DFT results

cubic perovskite BaMoO3
functional: hybrid DFT (HSE06)
remark: without LO-TO splitting
highest Γ-point phonon frequency: 543 cm⁻¹

Hg5SeTe4 (space group I-4m2)
functional: Stillinger-Weber (force field)
cell volume per atom: 33 Å³ per atom

Cu2CdSnS2Te2 (space group Fmm2), under 2 GPa
functional: r²SCAN+SOC
cell volume per atom: 25 Å³ per atom

Zr3N4 (space group R-3m)
functional: evGW0@r²SCAN
theoretical bandgap energy: 1.6 eV
measured: Zr3N4 (phase not stated): band gap = 2.2 eV (approximate value)

ZrTaB4 (space group P6/mmm), SL with (m, n) = (2, 2)
functional: DFT (r2SCAN)
cell volume per atom: 10 Å³ per atom

ordered PbS0.8Se0.2 (space group C2/m)
functional: hybrid DFT (HSE06)
remark: doubtful
electron effective mass: 0.16 mₑ

ordered Mg0.75Zn0.25O (space group Pmmm), uniaxial [010] strain of -1%
functional: hybrid DFT (HSE06)
theoretical direct band gap: 5.467 eV

Ga5NP4 (space group Imm2)
functional: DFT (PBEsol)
remark: doubtful: the gap is so narrow that the bands may be inverted
electron effective mass: 0.09 mₑ

MgHg2Te3 (space group Imm2)
functional: hybrid DFT (HSE06)
remark: without LO-TO splitting
highest Γ-point phonon frequency: 245 cm⁻¹

LiAgGa2S4 (space group I-42m), -1.2% biaxial strain in the (001) plane
functional: HISS
theoretical bandgap energy: 3.3 eV

CsMgZn3As3 (space group Pmm2)
functional: SG4
theoretical direct band gap: 0.242 eV

SrCd2PtPb (space group I4mm), fixed SrMg2PtPb cell
functional: DFT (LDA)
density of states N(E) averaged over approximately EF ± 0.2 eV: 0.525 states/eV per atom

CuAl7 (space group P4/mmm), fixed AgAl7 cell
functional: hybrid DFT (HSE06)
theoretical bandgap energy: 0.0 eV

ordered ZnSn0.5Ge0.5O3 (space group R3)
functional: r²SCAN+rVV10
hole effective mass (harmonic mean over directions): 2.204 mₑ

Hf2SnS3Se3 (space group P3m1)
functional: r²SCAN+rVV10
lowest optical-branch frequency at the BZ center (negative for an imaginary mode): 18.54 cm⁻¹

Sc3AlGeO8 (space group Cm)
functional: DFT (r2SCAN)
remark: without LO-TO splitting
highest Γ-point phonon frequency: 750 cm⁻¹

AgMn2InTe4 (space group I-42m), biaxially strained by +0.75% in the (001) plane
functional: MACE-MPA-0+D3(BJ) (machine-learned potential)
strain energy: 0.340 meV atom⁻¹
mean in-plane stress σ∥ (positive = tensile): 0.221 GPa

CsK3Pb4O6 (space group R3)
functional: DFT (r2SCAN)
cell volume per atom: 23 Å³ per atom

ScMo5 (space group Cmmm)
functional: DFT (r2SCAN)
cell volume per atom: 16 Å³ per atom

ordered Ge0.125Si0.875 (space group Pmm2), uniaxial [001] strain of +1%
functional: MACE-MPA-0 (machine-learned potential)
cell volume per atom: 21 Å³ per atom

ScZn5 (space group F-43m)
functional: DFT (LDA)
density of states N(E) averaged over approximately EF ± 0.2 eV: 0.415 states/eV per atom

RbKBr2 (space group Fm-3m), on the lattice of RbKCl2
functional: hybrid DFT (HSE06)
theoretical bandgap energy: 5.7 eV

BaPtAuGe2 (space group I-4m2)
functional: hybrid DFT (HSE06)
E_f: -0.6 eV per atom

Zr2CuZn6 (space group P6/mmm), fixed Zr2AgZn6 cell
functional: hybrid DFT (HSE06)
density of states N(E) averaged over approximately EF ± 0.2 eV: 0.518 states/eV per atom